Calculated properties

Q: What does DFT-r2SCAN give for Ba7EuIr2O12 in R32?
A: The EFG tensor eigenvalue V$_{zz}$ for Ir is 26.0 ×10²¹ V/m², the asymmetry parameter η of the Ir EFG tensor is 0.77, the magnitude of the Ir quadrupole coupling constant is 514 MHz and the maximum iridium nuclear quadrupole resonance (NQR) frequency is 281 MHz.

Task: estimate the DFT-r2SCAN result for ThAu$_2$Ge$_2$ in I4/mmm, No. 139.
Answer: EFG tensor eigenvalue V$_{zz}$ for Th -1.66 ×10²¹ V/m², magnitude of the Th quadrupole coupling constant 124 MHz, maximum thorium nuclear quadrupole resonance (NQR) frequency 37.3 MHz, EFG tensor eigenvalue V$_{zz}$ for Au -12.9 ×10²¹ V/m² and asymmetry parameter η of the Au EFG tensor 0.00

Task: estimate the DFT-r2SCAN result for Zr$_3$Ti$_2$Au$_3$ in P6$_3$/mcm, No. 193.
Answer: EFG tensor eigenvalue V$_{zz}$ for Au 20.7 ×10²¹ V/m², asymmetry parameter η of the Au EFG tensor 0.51, magnitude of the Au quadrupole coupling constant 274 MHz and maximum gold nuclear quadrupole resonance (NQR) frequency 143 MHz

Task: estimate the DFT-r2SCAN result for Ir$_2$HfIn in I4/mmm, No. 139.
Answer: EFG tensor eigenvalue V$_{zz}$ for Ir 7.83 ×10²¹ V/m², asymmetry parameter η of the Ir EFG tensor 0.00, magnitude of the Ir quadrupole coupling constant 154 MHz, maximum iridium nuclear quadrupole resonance (NQR) frequency 77.2 MHz and EFG tensor eigenvalue V$_{zz}$ for Hf -5.03 ×10²¹ V/m²

Q: What does DFT-r2SCAN give for Sr2CaIr in Pnma?
A: The EFG tensor eigenvalue V$_{zz}$ for Ir is 5.83 ×10²¹ V/m², the asymmetry parameter η of the Ir EFG tensor is 0.34, the magnitude of the Ir quadrupole coupling constant is 115 MHz and the maximum iridium nuclear quadrupole resonance (NQR) frequency is 58.6 MHz.

Q: What does DFT-r2SCAN give for TaMnIr$_2$ in I4/mmm, No. 139?
A: The EFG tensor eigenvalue V$_{zz}$ for Ta is -1.76 ×10²¹ V/m², the magnitude of the Ta quadrupole coupling constant is 135 MHz, the maximum tantalum nuclear quadrupole resonance (NQR) frequency is 28.9 MHz, the EFG tensor eigenvalue V$_{zz}$ for Mn is 0.00 ×10²¹ V/m² and the EFG tensor eigenvalue V$_{zz}$ for Ir is 7.33 ×10²¹ V/m².

Task: estimate the DFT-r2SCAN result for Zr$_2$Pt$_2$Au in P4/mbm, No. 127.
Answer: EFG tensor eigenvalue V$_{zz}$ for Au 23.3 ×10²¹ V/m², asymmetry parameter η of the Au EFG tensor 0.00, magnitude of the Au quadrupole coupling constant 308 MHz and maximum gold nuclear quadrupole resonance (NQR) frequency 154 MHz

Task: estimate the DFT-r2SCAN result for Ni$_2$Pt in Cmcm, No. 63.
Answer: EFG tensor eigenvalue V$_{zz}$ for Pt 4.26 ×10²¹ V/m² and asymmetry parameter η of the Pt EFG tensor 0.12